DFT results

* t-ZrO<sub>2</sub> (001) slab in vacuum (P42/nmc, 6 cation layers), orientation given for a 3.6 × 3.6 × 5.2 Å bulk cell, top and bottom each with 2 × (O exchanged for 2 F) per 26 Å²: r²SCAN+rVV10 (remark: not checked against measurements; it may have no barrier to the lower form; only metastable) average bond distance in metal layer 1 counting from the face with the higher vacuum energy 2.091 angstrom, average bond distance in metal layer 2 counting from the face with the higher vacuum energy 2.174 angstrom, average bond distance in metal layer 3 counting from the face with the higher vacuum energy 2.161 angstrom, average bond distance in metal layer 4 counting from the face with the higher vacuum energy 2.178 angstrom, average bond distance in metal layer 5 counting from the face with the higher vacuum energy 2.162 angstrom, average bond distance in metal layer 6 counting from the face with the higher vacuum energy 2.091 angstrom
* amorphous In-Ga-Zn oxide (In:Ga:Zn = 3:1:1), O atom (bonded to 3 In at 2.07 to 2.12 Å), defect-free, quenched sample 2: HSE06 on r²SCAN geometries (remark: such values missed their lab check; a learned potential made the glass) ¹⁷O C_Q 6.34 MHz
* atomic N adsorbed on aminated monoclinic HfO2(001), with 3.8 bridging NH2 and 3.8 bridging OH per nm², coverage 0.95 per nm², reacted: N2H2 (with NH2 from the surface, on Hf): RPBE-D3//r²SCAN+rVV10 (remark: not checked against measurements; the surface is metastable, as it has a lower form; other products may be lower) reactive adsorption energy from the gas (negative if exothermic) -2.91 eV
* C at the bcc-Mo Σ17 (530)[001] symmetric tilt grain boundary, A = 0.87 nm² per solute: RPBE (remark: only its sign in r2SCAN was checked against measurements) change in ideal work of separation per segregant atom, Rice-Wang thermodynamic model, segregant at its most favourable site on either fracture surface (negative if embrittling) -0.33 eV